Calculated properties

r²SCAN predicts that MgCuAu2 in P4/mmm has a states at Fermi level with spin-orbit coupling of 0.26 per eV per atom.